Calculated properties

| Compound | Case | Theory | Remark | Vertical level above valence band of amorphous InGaZnO4 (charge +2 to +3) [eV] | Relaxation energy after the vertical transition (charge +2 to +3) [eV] | Mass-weighted displacement ΔQ between the charge states (+3/+2) [amu^½ Å] |
|---|---|---|---|---|---|---|
| interstitial indium near the interface between amorphous SiO₂ and amorphous InGaZnO₄ in model 2 | host a-SiO₂, depth from interface 1: 0.6 Å, bonded neighbors: 6 O at q = +3, 6 O at q = +1 | HSE06 | one site in one model; one charge is only metastable; includes a wider rearrangement of the stack; not converged with the cell's size; this method missed its lab check; includes rebonding | 0.40 | 2.63 | 15.6 |